Computed values

orthorhombic Ba1 Zn1 [Cmcm, No. 63] was studied in r2SCAN, where its formation energy equals -0.15 eV/atom.